Calculated properties

1. *CH2C → *CHC + *H on Ir(111) predosed with nitrogen to 3.9 atoms nm⁻², simulation cell of 1.03 nm² in the surface plane: r²SCAN+rVV10//rev-vdW-DF2 (remark: the same calculation in rev-vdW-DF2 missed its lab check on clean surfaces' barriers) forward barrier Ea,fwd, referenced to the adsorbed reactant 1.74 eV, reverse barrier referenced to the products adsorbed separately 0.96 eV, change in apparent activation energy relative to the clean surface, both measured from the gas phase 0.71 eV
2. bond-breaking step (CH3)2NNH2* → CH3N(CH2)NH2* + hydrogen adatom on rhodium (111) with a preadsorbed NH density of 7.9 nm⁻², simulation cell of 1.01 nm² in the surface plane: RPBE//rev-vdW-DF2 (remark: the barrier may be too high, as the path starts above the reactants' lowest state) forward barrier Ea,fwd, referenced to the adsorbed reactant 2.00 eV, transition-state energy relative to the gas-phase reactant 2.03 eV